First-principles data

We ran MS2 on monoclinic CsRbK$_2$Au$_2$P$_2$ [Pm] and found that its V/N is 30.3 Å³/atom.
We ran HSE on cubic In$_4$Sn$_4$BiSb$_3$ [P$\bar{4}$3m] (remark: doubtful) and found that its electronic DOS in a window of about ±0.4 eV centered on the Fermi energy is 0.418 states/eV per atom.
In the lab, Al0.5In0.5N (alloy, wurtzite, P63mc) shows an optical gap of 2.56 eV (film, sputtered on sapphire, degenerate n-type 10^20-10^21 cm-3, Burstein-Moss shifted). We ran LDA on orthorhombic ordered Al$_{0.5}$In$_{0.5}$N [Pmc2$_1$] and found that its calculated lowest direct bandgap is 1.509 eV.
We ran GGA-PBEsol on orthorhombic Pb$_4$SSe$_2$Te [Cmmm] (remark: without LO-TO splitting) and found that its highest Γ-point phonon frequency is 168 cm^-1.
We ran AM05 on orthorhombic Hg$_3$CdSe$_2$Te$_2$ [Pmm2] and found that its V/N is 31.3 Å³/atom.
We ran r²SCAN on orthorhombic Cr$_2$Fe$_3$CoGa$_2$C$_2$ [Fmmm] and found that its electronic DOS in a window of about ±0.4 eV centered on the Fermi energy is 0.675 states/eV per atom, its spin polarization near the Fermi level is -32.95 %, its maximum zone-centre vibrational frequency of the computational cell is 707.2 cm^-1, its largest atomic spin magnetic moment is 2.279 μ_B and its energy relative to the composition-weighted average of CrCo$_2$GaC and CrFe$_2$GaC in their P4/mmm forms is 3.304 meV per atom.
We ran HISS on RuNi2Cu [P-6m2] (-2.25% uniaxial strain along [1-100]) and found that its calculated bandgap is 0.00 eV.
When tetragonal Ca$_2$CuPtN [P4/mmm] is calculated with optB88-vdW, the ΔE$_f$ is -0.81 eV/atom.